First-principles data

With PBEsol on r2SCAN+rVV10 geometries, we obtain for a c-HfO2 (111) slab in vacuum (Fm-3m, 5 cation layers) (with 2 NH in place of 2 O per face in a 44 Å² surface unit cell) (remark: not checked against measurements; the film left that phase as it relaxed, and what it became depends on the search) an excess energy per surface area (mean of both faces, relative to the crystal and free NH3 and H2O at 0 K) of 1.598 J/m² and an energy relative to the bulk monoclinic (P21/c) phase and free NH3 and H2O at 0 K of 642.2 meV per cation.